{"compound": "rhombohedral TaAsCl", "space_group": "R3m, No. 160", "system": "2D form, 3 layers thick", "method": "rev-vdW-DF2", "DOS within ~0.2 eV of E_F [states/eV per atom]": 0.531}
{"compound": "WTiC2", "space_group": "R-3m", "system": "(10-10) surface, 5.3 Å film", "method": "PBE", "E_vac − E_F [eV]": 4.40}
{"compound": "Bi4Sb2S9", "system": "2D form", "method": "LAK", "remark": "doubtful: it includes the strain energy of another functional's geometry", "E_f [eV per atom]": -0.30}
{"compound": "TiSi", "system": "(100) film, about 10 Å thick", "method": "PBEsol", "a [Å]": 3.621, "b-axis length [Å]": 4.964, "mean distance to the closest neighbouring atom [Å]": 2.442, "geometric thickness (center to center of the outermost atoms) [Å]": 8.068}